- hexagonal Al7CsGe2Si9Th6 (P-6m2, no. 187): BEEF-vdW γ (most stable face and termination) 0.34 J/m², electron work function for the energetically most favorable surface orientation and termination 1.87 eV